Simulation summary

SrAg₂Tl (Pmma, No. 51) was studied in isotropic Eliashberg theory in PBEsol, where its superconducting temperature by isotropic Eliashberg theory equals 0.0 K.

Within isotropic Eliashberg theory in PBEsol, La2NBr (P63/mmc) is found to have a superconducting temperature by isotropic Eliashberg theory of 0.0 K.

Li₃Ga₂ (R3̄m, No. 166) was studied in isotropic Eliashberg theory in r2SCAN, where its superconducting temperature by isotropic Eliashberg theory equals 0.2 K.

Within isotropic Eliashberg theory in PBEsol, Hf₂Nb₅Pt (P4/mmm, No. 123) is found to have a superconducting temperature by isotropic Eliashberg theory of 6.2 K.

Within isotropic Eliashberg theory in PBEsol, CaLaTl2 (Fm-3m) is found to have a superconducting temperature by isotropic Eliashberg theory of 2.0 K.

Ba₂AgGa (Amm2, No. 38) was studied in isotropic Eliashberg theory in PBEsol, where its superconducting temperature by isotropic Eliashberg theory equals 1.8 K.

Within isotropic Eliashberg theory in PBEsol, RbReO₃ (Pm3̄m, No. 221) is found to have a superconducting temperature by isotropic Eliashberg theory of 0.0 K.

Sc₃TlB (Pm3̄m, No. 221) was studied in isotropic Eliashberg theory in PBEsol, where its superconducting temperature by isotropic Eliashberg theory equals 5.7 K.

MgRhSb (F4̄3m, No. 216) was studied in isotropic Eliashberg theory in PBEsol, where its superconducting temperature by isotropic Eliashberg theory equals 0.6 K.

Sc₃BN (I4mm, No. 107) was studied in isotropic Eliashberg theory in PBEsol, where its superconducting temperature by isotropic Eliashberg theory equals 5.9 K.

Within isotropic Eliashberg theory in r2SCAN, antiperovskite La₃SnC is found to have a superconducting temperature by isotropic Eliashberg theory of 4.4 K.

Within isotropic Eliashberg theory in PBEsol, PdAu₃ (I4/mmm, No. 139) is found to have a superconducting temperature by isotropic Eliashberg theory of 0.0 K.

B2 MgAg was studied in isotropic Eliashberg theory in PBEsol, where its superconducting temperature by isotropic Eliashberg theory equals 0.0 K.

TiOF (P4/mmm) was studied in isotropic Eliashberg theory in PBEsol, where its superconducting temperature by isotropic Eliashberg theory equals 1.9 K.

Sc3TlN (Pm-3m) was studied in isotropic Eliashberg theory in PBEsol, where its superconducting temperature by isotropic Eliashberg theory equals 0.0 K.

NbMoTe₄ (Cm, No. 8) was studied in isotropic Eliashberg theory in PBEsol, where its superconducting temperature by isotropic Eliashberg theory equals 4.9 K.

Within isotropic Eliashberg theory in PBEsol, Ba₂ZnAlGe₂ (P3m1, No. 156) is found to have a superconducting temperature by isotropic Eliashberg theory of 4.5 K.

Within isotropic Eliashberg theory in PBEsol, Nb5W (Cmmm) is found to have a superconducting temperature by isotropic Eliashberg theory of 7.5 K.

Within isotropic Eliashberg theory in PBEsol, LiPtZnAl (F4̄3m, No. 216) is found to have a superconducting temperature by isotropic Eliashberg theory of 0.1 K.

Within isotropic Eliashberg theory in r2SCAN, CuIn₂ (Fm3̄m, No. 225) is found to have a superconducting temperature by isotropic Eliashberg theory of 0.0 K.

Within isotropic Eliashberg theory in PBEsol, Heusler Cu₂ZrIn is found to have a superconducting temperature by isotropic Eliashberg theory of 0.0 K.

Within isotropic Eliashberg theory in PBEsol, PaP (Fm3̄m, No. 225) is found to have a superconducting temperature by isotropic Eliashberg theory of 0.0 K.

Within isotropic Eliashberg theory in PBEsol, BaPd3Tl2 (P6mm) is found to have a superconducting temperature by isotropic Eliashberg theory of 0.0 K.

Within isotropic Eliashberg theory in PBEsol, ScGeH (Cmcm, No. 63) is found to have a superconducting temperature by isotropic Eliashberg theory of 0.3 K.

Within isotropic Eliashberg theory in PBEsol, Tc₂PdAl₂ (I4/mmm, No. 139) is found to have a superconducting temperature by isotropic Eliashberg theory of 0.0 K.

BaPdP (P2₁3, No. 198) was studied in isotropic Eliashberg theory in PBEsol, where its superconducting temperature by isotropic Eliashberg theory equals 0.0 K.

Within isotropic Eliashberg theory in PBEsol, Li₂RhSi (F4̄3m, No. 216) is found to have a superconducting temperature by isotropic Eliashberg theory of 0.6 K.

BaNi₂Si (Pmmn, No. 59) was studied in isotropic Eliashberg theory in PBEsol, where its superconducting temperature by isotropic Eliashberg theory equals 0.0 K.

Within isotropic Eliashberg theory in r2SCAN, Hf₃Ge₂ (P4/mbm, No. 127) is found to have a superconducting temperature by isotropic Eliashberg theory of 0.8 K.

Within isotropic Eliashberg theory in PBEsol, LaGaSb2 (C2221) is found to have a superconducting temperature by isotropic Eliashberg theory of 0.0 K.

Within isotropic Eliashberg theory in PBEsol, Zr₃GaH (Pm3̄m, No. 221) is found to have a superconducting temperature by isotropic Eliashberg theory of 3.1 K.

ThBi2 (P4/nmm) was studied in isotropic Eliashberg theory in PBEsol, where its superconducting temperature by isotropic Eliashberg theory equals 0.0 K.